Simulation summary

GeSi13 in R3m by PBEsol → hole mass (harmonic mean over directions) 0.215 m_e